Simulation summary

[DFT (LDA)] WMoS3Se (P3m1), Fe substituting for Mo, 1 in 4: total spin moment per cell = 2 μ_B, largest local magnetic moment (spin contribution) = 1.607 μ_B
[DFT-r2SCAN] FePdSi4 (R-3m, No. 166), Ni(Pd) center, 1 in 4: DOS within ~0.4 eV of EF = 0.415 states/eV per atom
[DFT-PBEsol] silicon carbide (SiC) (Ama2, No. 40), (100) facet, 7.2 Å film: E_vac − EF = 4.65 eV [experiment: SiC (phase not stated): work function = 3.5 eV (thermionic emission)]
[SevenNet-0 (machine-learned potential)] AlGa2P3 (I-4m2, No. 119), neutral V(Al) center, 30-atom cell, from the pure elements: energy of formation = 3.41 eV
[DFT (LDA)] InGaSe2 (Pm) (remark: doubtful: it includes the strain energy of another functional's geometry): E_form = -0.50 eV atom⁻¹
[DFT-r2SCAN] AuSn2In2 (C2, No. 5), Li(Au) center (site 1 of 2), 1 in 6: unit-cell parameter a = 6.504 Å, unit-cell edge length b = 12.03 Å, c = 6.418 Å, average of the 8 shortest interatomic distances from the doping site = 2.873 Å, relative change in volume per atom = -0.026 %
[PBEsol+D3] zincblende magnesium selenide, (110) facet, 6.3 Å film (remark: doubtful: it includes the strain energy of another functional's geometry): surface energy σ = 0.73 J/m^2
[DFT-PBEsol] rocksalt lanthanum arsenide (remark: doubtful): DOS within ~0.2 eV of EF = 0.100 states/eV per atom